Simulation summary

the reaction N2H4* → NH2NH* + H* on Ru(0001) precovered with 1.3 hfac per nm², 1.59 nm² cell, hfac: hexafluoroacetylacetonate by r2SCAN+rVV10//rev-vdW-DF2 (remark: not checked against measurements) -> Δ_rE for separately adsorbed species -0.47 eV